{"compound": "Hf₅Fe₄Cu", "space_group": "P4/mmm", "method": "MACE-MPA-0 (machine-learned potential)", "E_form [eV atom⁻¹]": -0.3}
{"compound": "ordered In₀.₈Ga₀.₂N", "space_group": "Imm2", "system": "(100)-oriented surface, film 6.9 angstroms in thickness", "method": "HSE06", "VBM depth below vacuum [eV]": 5.8}
{"compound": "ordered SrMn₂Si₀.₅Ge₁.₅", "space_group": "Amm2", "method": "SevenNet-l3i5 (machine-learned potential)", "remark": "doubtful: it relaxed to a cell whose proportions differ from the given one's by over 8%", "vt (polycrystal) [km s⁻¹]": 2.500, "elastic Debye temperature θD [K]": 309.6}
{"compound": "CoSe", "space_group": "R3̄m", "method": "r2SCAN", "remark": "doubtful: it includes the strain energy of another functional's geometry", "E_form [eV atom⁻¹]": -0.1, "measured": "CoSe (P63/mmc): formation enthalpy = -14.6 kcal/mol (298 K)"}
{"compound": "Fr₂N₂Br", "space_group": "C2/m", "system": "(010)-oriented surface, film 5.0 angstroms in thickness", "method": "r2SCAN", "vacuum work function [eV]": 1.5}
{"compound": "AuBi₂As", "space_group": "R3m", "method": "HSE03", "DOS near EF (about ±0.4 eV) [states/eV per atom]": 0.383}
{"compound": "RbBeCl₃", "space_group": "C2/m", "system": "neutral Cl vacancy (V_Cl) (4-fold site), supercell size: 30 atoms, reference: pure elements", "method": "r2SCAN", "defect formation enthalpy ΔHf [eV]": 4.7}
{"compound": "CaLaRh₂", "space_group": "P4/mmm", "method": "r²SCAN+SOC", "DOS near EF (about ±0.4 eV) [states/eV per atom]": 0.412}
{"compound": "YTi₂Ga₂", "space_group": "I4/mmm", "method": "SCAN+rVV10", "net magnetization [μ_B/atom]": 0.4}
{"compound": "gamma-Y₂Si₂O₇", "system": "substitutional Ti on the Y site (Ti_Y), 1 of 8 replaced", "method": "AM05", "total spin moment ms of the cell [μ_B]": 1, "maximum atom-resolved spin moment [μ_B]": 0.904}
{"compound": "V2AuS4", "space_group": "Imm2", "method": "r²SCAN+rVV10", "volume per atom [Å^3/atom]": 19}
{"compound": "LiNbO2", "space_group": "P63/mmc", "system": "Sn substituting for Nb, 1 in 8", "method": "HSE06", "theoretical largest energy gap near the Fermi level [eV]": 1.390, "total spin moment ms of the cell [μ_B]": 1, "maximum atom-resolved spin moment [μ_B]": 0.133}